Computed values

Compound & Symmetry & Theory & Theoretical band gap [eV] \\
\hline
α-strontium metasilicate & C2/c & r²SCAN & 5.3 \\
Sr2SeS & R-3m & HSE06 & 3.2 \\
tetragonal Mg₂CdZnSe₄ & I4̄2m & r²SCAN & 2.2 \\
(N2Se2S)(CF3SO3) & P21/c & HSE06+D3 & 2.1 \\